DFT results

Cu3 Ir8 Li4 Sb4 Sc3 Sn6 Zr7 (Cm), (201)-oriented surface; DFT (r2SCAN) (remark: may be polar); surface energy: 1.6 J/m2
Al1 F1 O4 Sr3 (Pnma); hybrid DFT (HSE06); calculated band gap: 6.0 eV